DFT results

strontium tetraborate (SrB4O7) [Pmn21], conduction electrons by HSE06 with spin–orbit coupling => largest ratio of power factor to scattering time at 300 K 4.2 ×10¹⁰ W/(m K² s), largest ratio of power factor to scattering time at 600 K 12 ×10¹⁰ W/(m K² s), largest ratio of power factor to scattering time at 900 K 24 ×10¹⁰ W/(m K² s)
zinc-blende ZnTe, p-type conduction by r2SCAN with spin–orbit coupling => peak relaxation-time-normalized power factor at 900 K with S at least 100 μV K⁻¹ in absolute value 32 ×10¹⁰ W/(m K² s)
Y2OS2 [P21/c], electrons by HSE06 with spin–orbit coupling => largest ratio of power factor to scattering time at 300 K 15 ×10¹⁰ W/(m K² s), largest ratio of power factor to scattering time at 600 K 26 ×10¹⁰ W/(m K² s), largest ratio of power factor to scattering time at 900 K 30 ×10¹⁰ W/(m K² s)
SbSeO3F [P21/m], conduction electrons by HSE06 with spin–orbit coupling => largest ratio of power factor to scattering time at 300 K 23 ×10¹⁰ W/(m K² s), largest ratio of power factor to scattering time at 600 K 45 ×10¹⁰ W/(m K² s), largest ratio of power factor to scattering time at 900 K 58 ×10¹⁰ W/(m K² s)
tetragonal BiOBr [P4/nmm], holes by HSE06 with spin–orbit coupling => largest ratio of power factor to scattering time at 300 K 27 ×10¹⁰ W/(m K² s), largest ratio of power factor to scattering time at 600 K 57 ×10¹⁰ W/(m K² s), largest ratio of power factor to scattering time at 900 K 75 ×10¹⁰ W/(m K² s)
Si2BAs [I-42d], conduction electrons by r2SCAN with spin–orbit coupling (remark: The undoped crystal's own electrons and holes change the coefficient by 10 μV/K or more up to 10¹⁸ per cm³ at 300 K, up to 10¹⁹ at 600 K and up to 10²⁰ at 900 K, and the second set's often at heavier doping and lower temperature too. Those values hang on the gap, and on giving electrons and holes the same relaxation time. r2SCAN usually makes a gap too narrow. HSE06 gives these bands a gap of 0.58 eV) => largest ratio of power factor to scattering time at 300 K 9.6 ×10¹⁰ W/(m K² s), largest ratio of power factor to scattering time at 600 K 22 ×10¹⁰ W/(m K² s), largest ratio of power factor to scattering time at 900 K 34 ×10¹⁰ W/(m K² s)
chalcopyrite Ga0.5Al0.5P, conduction electrons by HSE06 with spin–orbit coupling => largest ratio of power factor to scattering time at 300 K 10 ×10¹⁰ W/(m K² s), largest ratio of power factor to scattering time at 600 K 29 ×10¹⁰ W/(m K² s), largest ratio of power factor to scattering time at 900 K 59 ×10¹⁰ W/(m K² s)
SrCuTeF [P4/nmm], electrons by HSE06 with spin–orbit coupling => peak relaxation-time-normalized power factor at 300 K with S at least 100 μV K⁻¹ in absolute value 3.2 ×10¹⁰ W/(m K² s), peak relaxation-time-normalized power factor at 600 K with S at least 100 μV K⁻¹ in absolute value 17 ×10¹⁰ W/(m K² s)